DFT results

HfO2/SiO2 on Si(001), Si atom (bonded to 1 O at 1.66 Å and 3 Si at 2.33 to 2.43 Å; 5.1 Å from the defect's centre; 0.5 Å into the Si from the Si/SiO2 interface at the channel's upper face) at interstitial H (charge +1; 0.9 Å into the Si from the Si/SiO2 interface at the channel's upper face) in a stack by r²SCAN ΔSCF on HSE06 geometries (remark: atoms' shifts narrowly missed their lab check; one small model of the interface; the frozen core made Si's shifts 12% too large in test molecules) → ΔE<sub>B</sub>(Si 2p) relative to the same atom in the defect-free system 0.26 eV
a-InZnO (In:Zn = 1:5), O atom (bonded to 1 In and 3 Zn; to 2 In and 3 Zn without the defect; 3.09 Å from the defect) at an O vacancy (charge 0; the missing O was bonded to 3 In; nearest metals In at 1.8 Å, In at 1.9 Å, In at 2.3 Å, Zn at 3.1 Å and Zn at 3.2 Å) by LAK on r²SCAN geometries (remark: such values missed their lab check; a learned potential made the glass) → ¹⁷O quadrupole coupling C_Q (eQV_zz/h) 3.77 MHz
the reaction CHCCHCHC* → CCHCHC* + CH* on Al-terminated γ-TiAl(110) by harmonic transition-state theory on rev-vdW-DF2 (remark: this method missed its lab check on barriers) → log10(k<sub>f</sub>/s⁻¹) at 200 °C 8.9, log10(k<sub>f</sub>/s⁻¹) at 300 °C 9.7, log10(k<sub>f</sub>/s⁻¹) at 400 °C 10.3, log10 of the reverse rate constant in s⁻¹ at 300 °C, per site at unit coverages 4.7
wurtzite InN (P6<sub>3</sub>mc, #186), Cl interstitial, with the pure elements as reservoirs by rev-vdW-DF2 with HSE06 band edges (remark: an unsure finite-size correction; a lower state may be missing; not checked against measurements) → formation energy (E<sub>F</sub> = E<sub>g</sub>/2) 2.23 eV, most stable charge state with the Fermi level at midgap 1 e